HSE06 hybrid DFT gives interstitial H in amorphous In-Sn oxide (In:Sn = 1:1) (12 sampled sites that can trap electrons, Fermi level at the conduction band minimum) (remark: a learned potential made the glass; not checked against measurements) a percentage of sites whose stable charge state is +1 of 100 %.